C2 Ru1 (space group Immm) was studied in DFT (r2SCAN), where its DOS near EF (about ±0.4 eV) equals 0.261 states/eV per atom and its ω_max(Γ) of the simulation cell equals 1400 cm⁻¹. Sc1 Ti5 (space group P-62m) was studied in DFT (r2SCAN), where its DOS near EF (about ±0.4 eV) equals 1.058 states/eV per atom. Within r2SCAN+rVV10, Cr2 Mg1 O5 (space group Cmcm) is found to have a DOS near EF (about ±0.4 eV) of 0.263 states/eV per atom, a spin polarisation near the Fermi level of 100 % and a maximum atom-resolved spin moment of 1.682 Bohr magnetons. Co1 Cu4 Ni1 (space group P2/m) was studied in hybrid DFT (HSE06), where its DOS near EF (about ±0.4 eV) equals 0.274 states/eV per atom, its spin polarisation near the Fermi level equals -19.19 % and its maximum atom-resolved spin moment equals 2.274 Bohr magnetons. TiReSn2S8 (space group C2/m) was studied in DFT (r2SCAN), where its DOS near EF (about ±0.4 eV) equals 0.476 states/eV per atom. Al3 Rh2 (space group I4/mmm) was studied in TPSS, where its DOS near EF (about ±0.4 eV) equals 0.472 states/eV per atom. Within LDA+U, Ga1 La3 O1 (space group Pm-3m) is found to have a DOS near EF (about ±0.4 eV) of 0.677 states/eV per atom. Cd1 Pb1 Sb2 (space group I-42d) was studied in DFT-PBEsol, where its DOS near EF (about ±0.4 eV) equals 0.199 states/eV per atom and its ω_max(Γ) of the simulation cell equals 160.1 cm⁻¹. Ag2 Cu1 (space group Fmmm) was studied in DFT-PBEsol (remark: doubtful: the cells may differ in a second way, such as a distortion that only some of them made, so their differences needn't come from the stated change), where its DOS near EF (about ±0.4 eV) equals 0.275 states/eV per atom and its ω_max(Γ) of the simulation cell equals 196.9 cm⁻¹. Within optB88-vdW, Cu2 Mg3 Ni1 Y6 (space group Cmmm) (+1% biaxial strain parallel to (010)) is found to have a DOS near EF (about ±0.4 eV) of 0.862 states/eV per atom. PtRhB2 (space group F222) was studied in HISS+SOC, where its DOS near EF (about ±0.4 eV) equals 0.297 states/eV per atom. Within HSE12s, Y6SbO12 (space group R-3) is found to have a DOS near EF (about ±0.4 eV) of 0.427 states/eV per atom. Ag1 Au2 Cs4 Cu1 (space group Pmm2) was studied in DFT-PBEsol, where its DOS near EF (about ±0.4 eV) equals 0.287 states/eV per atom, its VRH shear modulus G equals 5.96 GPa, its polycrystalline Young's modulus (Hill) equals 15.49 GPa, its ω_max(Γ) of the simulation cell equals 209.1 cm⁻¹, its mixing energy relative to Cs4Au3Ag and Cs4Cu3Ag in the Pmm2 structure equals -15.02 meV atom⁻¹ and its Poisson's ratio (Voigt–Reuss–Hill average) equals 0.300. Sr2PdGa3 (space group P-6m2) was studied in DFT (r2SCAN), where its DOS near EF (about ±0.4 eV) equals 0.553 states/eV per atom. Within HLE17, Nb1 O7 Sc2 Si1 (space group Cm) (keeping the Sc2NbVO7 lattice) (remark: doubtful: a missing or small moment may come from starting with too little spin, or none) is found to have a DOS near EF (about ±0.4 eV) of 0.443 states/eV per atom. Within OFR2, Hf3 Pt4 V1 (space group I4mm) is found to have a DOS near EF (about ±0.4 eV) of 0.849 states/eV per atom. NiPtAl4 (space group P4/mmm) was studied in BEEF-vdW, where its DOS near EF (about ±0.4 eV) equals 0.419 states/eV per atom and its mixing energy relative to PtAl2 and NiAl2 in the Fm-3m structure equals 4.246 meV atom⁻¹. Within HSEsol+SOC, Hf2 N6 Ti3 Zr1 (space group C2/m) (3 GPa) is found to have a DOS near EF (about ±0.4 eV) of 0.302 states/eV per atom. Au4 Ni1 (space group I4/m) was studied in hybrid DFT (HSE06) (remark: doubtful: the average over energy may be far from the value at the Fermi level itself, and can even change the other way), where its DOS near EF (about ±0.4 eV) equals 0.381 states/eV per atom. As1 Ba2 Ge2 P1 Rh4 (space group Amm2) was studied in BLYP, where its DOS near EF (about ±0.4 eV) equals 0.496 states/eV per atom. Al2 Ca1 Ni3 (space group P6/mmm) was studied in DFT-PBEsol, where its DOS near EF (about ±0.4 eV) equals 0.465 states/eV per atom. TaVIr10 (space group C2/m) was studied in DFT (r2SCAN), where its DOS near EF (about ±0.4 eV) equals 0.661 states/eV per atom, its ω_max(Γ) of the simulation cell equals 229.4 cm⁻¹ and its mixing energy relative to VIr5 and TaIr5 in the Cmmm structure equals 7.446 meV atom⁻¹. Ta4Te5Se3 (space group Cm) was studied in HSEsol, where its DOS near EF (about ±0.4 eV) equals 0.447 states/eV per atom. Within DFT (r2SCAN), Al2 Ga1 Pt9 (space group P-3m1) is found to have a DOS near EF (about ±0.4 eV) of 0.575 states/eV per atom.